Simulation summary

According to optB88-vdW//rev-vdW-DF2, Nb5N6 (P6_3/mcm) (remark: not checked against measurements) has a heat of formation at 298 K from solid niobium and N2 gas at 1 bar, with harmonic phonons of -1.279 eV per atom.
According to rev-vdW-DF2, β-Ta2N (remark: not checked against measurements) has a heat of formation at 298 K from solid tantalum and N2 gas at 1 bar, with harmonic phonons of -1.010 eV per atom.
According to optB88-vdW//rev-vdW-DF2, Nb3Cl7 (Cmce) (remark: not checked against measurements) has a heat of formation at 298 K from solid niobium and Cl2 gas at 1 bar, with harmonic phonons of -1.506 eV per atom.
According to RPBE//rev-vdW-DF2, α-Zn3P2 (remark: not checked against measurements) has a formation enthalpy at 298 K including harmonic vibrational contributions, with solid Zn and black phosphorus as reference states of -0.234 eV per atom.
At the rev-vdW-DF2 level, orthorhombic IrF6 (remark: not checked against measurements; open d shells are described poorly without a U) shows a heat of formation at 298 K from solid iridium and F2 gas at 1 bar, with harmonic phonons of -1.502 eV per atom.
At the optB88-vdW//rev-vdW-DF2 level, V3B4 (Immm) (remark: not checked against measurements) shows a formation enthalpy at 298 K including harmonic vibrational contributions of -0.788 eV per atom.
According to r2SCAN+rVV10//rev-vdW-DF2, MoZn7 (Fm-3m) (remark: not checked against measurements) has a formation enthalpy at 298 K including harmonic vibrational contributions of -0.015 eV per atom.
At the r2SCAN+rVV10//rev-vdW-DF2 level, CrB-type HfAl shows a formation enthalpy at 298 K including harmonic vibrational contributions of -0.453 eV per atom.
At the rev-vdW-DF2 level, Sc2Al (P6_3/mmc) shows a formation enthalpy at 298 K including harmonic vibrational contributions of -0.366 eV per atom.
According to RPBE//rev-vdW-DF2, tetragonal W5Si3 has a formation enthalpy at 298 K including harmonic vibrational contributions of -0.148 eV per atom.
At the optB88-vdW//rev-vdW-DF2 level, NiF3 (R-3) (remark: not checked against measurements; open d shells are described poorly without a U) shows a heat of formation at 298 K from solid nickel and F2 gas at 1 bar, with harmonic phonons of -1.744 eV per atom.
According to r2SCAN+rVV10//rev-vdW-DF2, Sc3P2 (Pnma) (remark: not checked against measurements; counts from a magnetic state of an element, which rev-vdW-DF2 finds nonmagnetic) has a formation enthalpy at 298 K including harmonic vibrational contributions, with solid Sc and black phosphorus as reference states of -1.452 eV per atom.
According to rev-vdW-DF2, TaBr5 (Pnma) (remark: not checked against measurements) has a heat of formation at 298 K from solid tantalum and Br2 gas at 1 bar, with harmonic phonons of -1.164 eV per atom.
According to RPBE//rev-vdW-DF2, WCl6 (R-3) (remark: not checked against measurements; has imaginary modes) has a heat of formation at 298 K from solid tungsten and Cl2 gas at 1 bar, with harmonic phonons of -0.774 eV per atom.
At the rev-vdW-DF2 level, WC-type MoC (remark: not checked against measurements) shows a formation enthalpy at 298 K including harmonic vibrational contributions of -0.223 eV per atom.
At the optB88-vdW//rev-vdW-DF2 level, MoAl4 (Cm) shows a formation enthalpy at 298 K including harmonic vibrational contributions of -0.261 eV per atom.
According to optB88-vdW//rev-vdW-DF2, TaI4 (P-1) (remark: not checked against measurements) has a heat of formation at 298 K from solid tantalum and I2 gas at 1 bar, with harmonic phonons of -0.810 eV per atom.
According to RPBE//rev-vdW-DF2, cuprite Cu2O (remark: not checked against measurements) has a heat of formation at 298 K from solid copper and O2 gas at 1 bar, with harmonic phonons of -0.323 eV per atom.
According to optB88-vdW//rev-vdW-DF2, δ-WC (remark: not checked against measurements) has a formation enthalpy at 298 K including harmonic vibrational contributions of -0.212 eV per atom.
According to r2SCAN+rVV10//rev-vdW-DF2, PtF5 (P2_1/c) (remark: not checked against measurements; open d shells are described poorly without a U) has a heat of formation at 298 K from solid platinum and F2 gas at 1 bar, with harmonic phonons of -1.314 eV per atom.
At the rev-vdW-DF2 level, skutterudite RhP3 (remark: not checked against measurements) shows a formation enthalpy at 298 K including harmonic vibrational contributions, with solid Rh and black phosphorus as reference states of -0.599 eV per atom.
At the RPBE//rev-vdW-DF2 level, V8C7 (P4_332) (remark: not checked against measurements) shows a formation enthalpy at 298 K including harmonic vibrational contributions of -0.547 eV per atom.
At the RPBE//rev-vdW-DF2 level, orthorhombic Ni4B3 (remark: not checked against measurements) shows a formation enthalpy at 298 K including harmonic vibrational contributions of -0.278 eV per atom.
According to r2SCAN+rVV10//rev-vdW-DF2, Ru2P (Pnma) (remark: not checked against measurements; has imaginary modes) has a formation enthalpy at 298 K including harmonic vibrational contributions, with solid Ru and black phosphorus as reference states of -0.448 eV per atom.